ferroelectric orthorhombic HfO₂, Al–vacancy complex (Al_Hf–V_O), charge 0, spin 1/2, on the O site with 4 Hf at a mean 2.18 Å, about C1 symmetry, nucleus: Hf with 6 O at 2.03 to 2.22 Å, 3.5 Å from the atom with the most spin | HSE06 (remark: hardly checked against measurements for such a metal; the electron may be partly the host's own; the orbital term is left out, and may be large; the isotropic part lacks core polarization) | ¹⁷⁷Hf Fermi contact hyperfine interaction: 109 MHz | ¹⁷⁷Hf dipolar HFC A_dip (A∥ = A_iso + 2A_dip): 11.6 MHz